Compound	Symmetry	Method	Result
hexagonal Y(ClO4)3	No. 176	r2SCAN	number of 4d electrons per yttrium atom in filled states 1.1; DOS-weighted average of E − E_VBM over occupied Y 4d states -5.25 eV; number of 3p electrons per chlorine atom in filled states 1.4; DOS-weighted average of E − E_VBM over occupied Cl 3p states -7.32 eV; number of 2p electrons per oxygen atom in filled states 4.7; DOS-weighted average of E − E_VBM over occupied O 2p states -2.70 eV
TaW2MnB4	Pmm2	r2SCAN	number of 2p electrons per boron atom in filled states 2.6; B 2p-band center vs. E_F (occupied states) -5.55 eV
CaAu8Sb3	P1	r2SCAN	number of 5d electrons per gold atom in filled states 9.7; Au 5d-band center vs. E_F (occupied states) -4.61 eV; number of 5s electrons per antimony atom in filled states 1.9; Sb 5s-band center vs. E_F (occupied states) -9.20 eV; number of 5p electrons per antimony atom in filled states 3.4; Sb 5p-band center vs. E_F (occupied states) -3.65 eV
Ca3PbTi4O12	Pm	r2SCAN	number of 6s electrons per lead atom in filled states 1.9; DOS-weighted average of E − E_VBM over occupied Pb 6s states -5.14 eV; number of 6p electrons per lead atom in filled states 0.9; DOS-weighted average of E − E_VBM over occupied Pb 6p states -3.72 eV; number of 3d electrons per titanium atom in filled states 2.0; DOS-weighted average of E − E_VBM over occupied Ti 3d states -3.76 eV